crystal & symmetry & system & method & remark & result \\
\hline
gaseous VO2(OH) & - & name: hydroxodioxovanadium & r2SCAN-D4//ωB97X-D3(BJ) & not checked against measurements & vertical electron affinity 1.98 eV; adiabatic electron affinity 2.32 eV \\
Si(100)-(2×1), with one OH and one H on each dimer, and every OH on the same side of the row & - & band of the symmetric C-H stretch of CH3 bonded to C (3 modes per cell) at the reacting site after the step O-H* + Hf(NEtMe)4 → O-Hf(NEtMe)3* + HNEtMe, 1.2 nm² cell & DFT (PBEsol) & not checked against measurements; the product may have lower forms & infrared intensity (per cell, field normal to the surface) 9.5 km/mol \\
monoclinic hafnium(IV) oxide & - & substitutional silicon impurity at the hafnium site neighboring the oxygen self-interstitial, charge +1, spin 1/2, about C1 symmetry, nucleus: O with 1 O at 1.32 Å, 1 Si at 1.83 Å and 1 Hf at 2.68 Å, part of the defect and with the most spin & r2SCAN on HSE06 geometries & the sign means little, as η is near 1 & quadrupole coupling eQVzz/h of ¹⁷O 11.6 MHz \\
W (110), bare & - & reaction Hf(NMe2)4 → C8H23HfN4* + H* (by C-H scission; Hf(NMe2)4 = tetrakis(dimethylamido)hafnium) at a full inhibitor layer of methanesulfonic acid (bound by MeSO3H → CH3SO3* + ½ H2; 6.1 per nm²), less one molecule per cell,, 1.48 nm² cell, gas at 10 Pa & transition-state theory on rev-vdW-DF2//r2SCAN+rVV10 & not checked against measurements; a lower path may exist; an unconfirmed saddle; the inhibitors move aside, over an unknown barrier; with estimated vibrations & log10 of the reaction probability per collision (250 °C) -20.9 \\
HfSi & Pnma & stoichiometric crystal & RPBE + transition-state theory with r2SCAN vibrations & the same calculation in r2SCAN missed its lab check on diffusion in compounds; a lower path may exist & Arrhenius activation energy at 300 °C of the net-transport (not tracer) diffusivity of whole formula units (along c) 5.51 eV; log10 of the net-transport (not tracer) diffusivity of whole formula units in cm²/s at 100 °C (along c) -74.1; log10 of the net-transport (not tracer) diffusivity of whole formula units in cm²/s at 300 °C (along c) -48.2; log10 of the net-transport (not tracer) diffusivity of whole formula units in cm²/s at 400 °C (along c) -41.0 \\
interstitial C at the coincidence interface of tetragonal MoSi2(110) with Ru(0001) & - & one solute atom per 1.24 nm², matched at 7:19 surface cells, rotated by 4.2°, Ru strained by 1.6% and 1.3% & RPBE & the same calculation in r2SCAN missed its lab check; an idealized interface, with no sites tried inside the Ru; the conductor would break within itself first & Rice-Wang change in the work of separation per solute atom (negative if embrittling) (solute on the MoSi2 fracture surface) -0.55 eV \\
substrate-free ZrO₂ film with a thickness of 6 cation layers, cut parallel to the (001) plane of the polar Pca21 crystal & - & polar axis c, 1×2 cell, with 3 × (OH⁻ added on the positive face and H⁺ added on the negative face) per 53 Å² cell & r2SCAN on r2SCAN+rVV10 geometries & not checked against measurements; includes the effect of the field from its faces' net charge & excess energy per surface area (mean of both faces, relative to the crystal and free H2O at 0 K) 0.779 J/m²; energy relative to the bulk monoclinic (P21/c) phase and free H2O at 0 K 266.3 meV per cation \\
alpha-aluminum(III) oxide & R3̄c & substitutional carbon impurity at the aluminum site neighboring a substitutional nitrogen impurity at the oxygen site, charge -1, spin 1/2, about C1 symmetry, nucleus: C with 1 N at 1.38 Å and 2 O at 1.44 Å, part of the defect and with the most spin & hybrid DFT (HSE06) & this charge is never the stable one & isotropic ¹³C hyperfine coupling a 301 MHz; axial ¹³C hyperfine coupling b (A∥ = a + 2b) 75.9 MHz; net spin on the atom (in its Voronoi cell) 0.643 electrons; net s spin on the atom (in its PAW sphere) 0.052 electrons; net p spin on the atom (in its PAW sphere) 0.379 electrons \\
second intermediate in the aqueous cleavage of the Si-N bond of Si(OPO(OH)2)(OH)2-NHSiH3 (a cluster model of nitride in phosphoric acid) by water (helped by H3PO4) & - & 3 further explicit waters, etchant at 1 mol/L, associative path; at this point: adduct & ωB97M-V/SMD//B3LYP-D4 & - & Si-N Wiberg bond order (bond to the leaving group) 0.41; intrinsic atomic orbital charge on the central Si 1.87 e; intrinsic atomic orbital charge on the leaving N -0.93 e \\
amorphous InGaZnO4 of low density (5.53 g/cm³) & - & Ga atom (neighbours O at 1.80, 1.81, 1.84 and 1.95 Å; nearest metal Zn at 3.06 Å; 2.32 Å from the defect) at interstitial H (charge +1; as a hydroxyl; nearest metals Ga at 2.3 Å, Zn at 2.6 Å, Zn at 2.9 Å, Zn at 3.6 Å and Zn at 3.6 Å) & DFT (r2SCAN) & such values missed their lab check; a learned potential made the glass; includes a lasting rearrangement of the glass & quadrupole coupling C_Q of ⁷¹Ga 22.5 MHz; field-gradient asymmetry η 0.32 \\
amorphous oxide of In and Zn in the atomic ratio 1:5 & - & O atom (neighbours Zn at 1.93 Å (which has 4 O), In at 2.09 Å (5 O), In at 2.13 Å (4 O), Zn at 2.35 Å (5 O); 3.63 Å from the defect) at an O vacancy holding one H (charge 0; as H on metal; the missing O was bonded to 2 In and 1 Zn; nearest metals In at 2.3 Å, Zn at 2.5 Å, Zn at 2.6 Å, In at 2.7 Å and In at 2.8 Å) & DFT (r2SCAN) & a learned potential made the glass; the structure isn't a minimum in HSE06; this form is never the stable one in HSE06 & net s spin on the atom (in its PAW sphere) 0.005 electrons; net p spin on the atom (in its PAW sphere) 0.050 electrons \\
Al(N(CH3)2)F2 adsorbed on Al/Co-terminated CoAl(110) & - & - & rev-vdW-DF2 & this method missed its lab check & adsorption energy (negative if bound) -2.23 eV; formation energy (against Al(s), CH4(g), NH3(g), HF(g) and H2(g)) -3.22 eV \\
hexafluorobutadiene adsorbed on hydroxylated wurtzite ZnO(10-10), with 3.0 terminal OH, 3.0 bridging OH and 3.0 H2O per nm² & - & coverage 0.75 per nm², reacted: C4HOF6 (with OH from the surface, on Zn) & ωB97M-V//r2SCAN+rVV10 & not checked against measurements; other products may be lower & reactive adsorption energy from the gas (negative if exothermic) -1.29 eV \\
SrTiO₃ in the perovskite structure with 1 vacant Ti site and 2 vacant O sites for every 8 formula units & - & lowest arrangement found, stress-free & r2SCAN+rVV10 & not checked against measurements & energy relative to 0.875 perovskite SrTiO3 + 0.125 rock-salt SrO 370.6 meV per formula unit \\
gaseous 4-NCC6H4NH2 & - & name: 4-aminobenzonitrile & ωB97X-D3(BJ) & - & N-H bond length 1.006 Å; shortest C-N bond length 1.153 Å; longest C-N bond length 1.384 Å; shortest C-C bond length 1.388 Å; longest C-C bond length 1.442 Å; C-H bond length 1.094 Å \\
a-Si₃N₄ with an areal density of 4.3 per nm² for NH₂ and 4.3 per nm² for NH & - & reaction N-H* + Hf(NMe2)4 → N-Hf(NMe2)3* + HNMe2 (Hf(NMe2)4 = tetrakis(dimethylamido)hafnium) at a full inhibitor layer of HCOOH (bound by HCOOH + NH2* → CHO2* + NH3; 4.3 per nm²), less one molecule per cell,, 1.16 nm² cell, gas at 10 Pa & transition-state theory on HSE06-D3(BJ)//r2SCAN+rVV10 & not checked against measurements; an unconfirmed saddle; its edge-sharing tetrahedra may be unusually reactive; one patch of a glass that a learned potential made; other bonds change too; the separated products may be too high; the slab has a lower form; with estimated vibrations & log10 of the net rate per site in s⁻¹, ignoring competing reactions (150 °C) -1.9; log10 of the net rate per site in s⁻¹, ignoring competing reactions (250 °C) -2.6; log10 of the net rate per site in s⁻¹, ignoring competing reactions (350 °C) -3.1 \\
C on N's site in a stack of orthorhombic Hf0.5Zr0.5O2 between TiN(111) electrodes with 5.6 more O per nm² & - & 1.1 Å inside the electrode from interface 1, at a site bonded to 6 Ti, 6.3×10¹³ per cm² & DFT (r2SCAN) & one site in one model & length of the C atom's shortest bond, to Ti 2.05 Å; Bader charge of the C atom -2.06 e \\
amorphous phase of In-Ga-Zn-O with 2:1:1 cation stoichiometry & - & O atom (bonded to 2 In, 1 Ga and 1 Zn at 1.93 to 2.42 Å), defect-free, quenched sample 4 & LAK on r2SCAN geometries & such values missed their lab check; a learned potential made the glass & quadrupole coupling C_Q of ¹⁷O -1.81 MHz \\
amorphous phase of In-Ga-Zn-O with 1:3:6 cation stoichiometry & - & O atom (of a hydroxyl; neighbours Zn at 1.94 Å (which has 4 O), Zn at 2.03 Å (5 O), Zn at 2.07 Å (4 O); H at 1.020 Å; 1.02 Å from the defect) at interstitial H (charge +1; as a hydroxyl; nearest metals Zn at 2.2 Å, Zn at 2.4 Å, Zn at 2.4 Å, Ga at 2.6 Å and Zn at 2.8 Å) & r2SCAN ΔSCF & a learned potential made the glass; includes a lasting rearrangement of the glass; without the cell's charged background, about 0.2 eV higher per unit of positive charge & core-level O 1s binding-energy shift (relative to its element's mean in the defect-free film) 1.26 eV \\
Ru (0001), bare & - & reaction RuO4 → RuO3* + O* at a full inhibitor layer of butanal (bound by butanal → C4H7O* + ½ H2; 3.8 per nm²), 1.57 nm² cell, gas at 10 Pa & transition-state theory on r2SCAN+rVV10 & not checked against measurements; from a constrained structure, not a true saddle; the adsorbed precursor is ionized, so this holds only at about one per cell; the inhibitors move aside, over an unknown barrier; the rate leaves out the wait in a deeper state, so may be far too fast; the top may be a constrained point on the way into the layer; with estimated vibrations & Arrhenius activation energy of the reaction from the adsorbed state (250 °C) 0.54 eV; log10 of the prefactor of the reaction from the adsorbed state in s⁻¹ (250 °C) 12.1; log10 of the rate constant of the reaction from the adsorbed state in s⁻¹ (250 °C) 6.8 \\
C11b-phase MoSi₂ bicrystal boundary of symmetric tilt type, with grain boundary plane (118) and rotation axis [11̄0] & - & - & RPBE & not checked against measurements & work of separation 2.61 J/m² \\
the aqueous cleavage of the Ge-Ge bond of Ge(GeH3)(OH)2-GeH3 (a cluster model of germanium) by two HF & - & 3 further explicit waters, etchant at 1 mol/L, its parts already together, associative path & LC-ωPBE-D3(BJ)/SMD//B3LYP-D4 & this method missed its lab check; in ωB97M-V/SMD it lies below a neighboring minimum, so is no barrier from that side & Gibbs energy of the first transition state relative to the separated reactants (Ge-F forms and 2 H transfers, 25 °C) 48.7 kJ/mol \\
reaction NH* → H* + N* on Al/Ni-terminated NiAl(110) precovered with 10.7 O per nm² & - & 0.94 nm² cell & rev-vdW-DF2 & not checked against measurements; the surface itself rearranges; the layer rearranges into a higher form than its reference, and a lower one may exist & reaction energy (each species adsorbed separately) 0.05 eV \\
amorphous phase of In-Ga-Zn-O with 5:1:6 cation stoichiometry & - & Zn atom (bonded to 6 O; to 5 O without the defect; 3.54 Å from the defect) at an O vacancy (charge 0; the missing O was bonded to 2 In, 1 Ga and 1 Zn; nearest metals Ga at 1.6 Å, In at 1.8 Å, Zn at 2.3 Å, In at 2.7 Å and In at 3.5 Å) & DFT (r2SCAN) & such values missed their lab check; a learned potential made the glass & quadrupole coupling C_Q of ⁶⁷Zn -22.2 MHz; field-gradient asymmetry η 0.74 \\
Hf-O bond breaking by H₂O₂(aq), without O-O scission, in HfO₂ modeled as a Hf(OH)₂F-OHf(OH)₃ cluster & - & 3 further explicit waters, etchant at 1 mol/L, an alternative to the lowest path found, a path on which the metal first binds the new group & LC-ωPBE-D3(BJ)/SMD//B3LYP-D4 & this method missed its lab check; rough, as a constrained structure stands in for a saddle; the metal has fewer neighbors than in many solids, so may react far more easily than its film; the metal may hold too few waters; ωB97M-V's barriers on metals are below measured ones; forms with a further bridge, which can be much lower, were left out & Gibbs energy barrier at 25 °C (largest rise from the reactants or any minimum reached first) 56.8 kJ/mol \\
Mo(110) surface, no adsorbates or surface termination groups & - & reaction SiH2Cl* → SiH2* + Cl* (further dissociation; following SiH2Cl2 → SiH2Cl* + Cl*; the grafted Si is bonded to three Mo of the surface), 1.12 nm² cell & r2SCAN+rVV10 & not checked against measurements & reaction energy -0.52 eV; reaction energy (to the product, at the best site found) -0.98 eV \\
fluorite calcium difluoride & - & interstitial sodium, in the lowest form on its migration path & DFT (PBEsol) & not checked against measurements & relaxation volume (charge +1, Fermi level at the valence band top) 9.4 Å³; relaxation volume (charge +1, Fermi level at the conduction band bottom) 20.2 Å³ \\
a parallel bilayer of WSi2N4 on MoSi2N4 in AbBcBbA BcCaCcB stacking & - & sites lettered from the bottom, anions in capitals, strained to a common lattice & optB86b-vdW & not checked against measurements & valence band maximum relative to the vacuum above -5.306 eV; conduction band minimum relative to the vacuum above -3.661 eV \\
gas-phase reaction CoF → Co + F & - & - & a collision-limit estimate on r2SCAN-D4//PBE0-D3(BJ) & not checked against measurements & log10 of an upper bound on the high-pressure rate constant in s⁻¹ (200 °C) -34.2; log10 of an upper bound on the high-pressure rate constant in s⁻¹ (300 °C) -25.5; log10 of an upper bound on the high-pressure rate constant in s⁻¹ (400 °C) -19.4 \\
HfF₄(1̄11) surface & - & ligand transfer F* + Hhfac → hfac* + HF, which hands hfac to a top Hf atom (originally bonded to 6 F), 1.78 nm² cell & r2SCAN+rVV10 & this method missed its lab check on barriers & activation barrier (from the adsorbed state) 0.74 eV; transition-state energy (relative to the separated reactants) -0.46 eV; reverse barrier (from the adsorbed products) 0.73 eV; overall barrier (largest rise from any state to a later one, desorption included) 0.74 eV \\
Mn_W-V_Se defect pair in a free-standing 2H-WSe₂ monolayer & - & - & rev-vdW-DF2 & - & most stable charge with Fermi level in mid gap 0.00 e \\
gaseous TiOCl & - & name: chlorooxotitanium & binary-encounter-Bethe (BEB) theory on Hartree-Fock orbitals with an ωB97M-V threshold & not checked against measurements; its ionization threshold is unsure; Hartree-Fock's electronic state may differ from DFT's & electron-impact ionization rate coefficient (Maxwellian electrons, kT = 2 eV) 2.1e-16 m³/s; electron-impact ionization rate coefficient (Maxwellian electrons, kT = 3 eV) 1.7e-15 m³/s; electron-impact ionization rate coefficient (Maxwellian electrons, kT = 5 eV) 1.1e-14 m³/s; electron-impact ionization rate coefficient (Maxwellian electrons, kT = 10 eV) 5.8e-14 m³/s \\